DFT results

Calculations on HoN (holmium mononitride) (#225) with DFT-HSE06 yield an intrinsic Seebeck coefficient at 600 K of -288 uV/K and an intrinsic Seebeck coefficient at 900 K of -199 uV/K. Calculations on SnI2 (tin diiodide) (#12) with r2SCAN + spin-orbit coupling yield an intrinsic Seebeck coefficient along the direction of highest electrical conductivity at 900 K of -429 uV/K, an intrinsic thermopower along the second most conductive direction at 900 K of -97 uV/K and an intrinsic thermopower along the third most conductive direction at 900 K of -279 uV/K.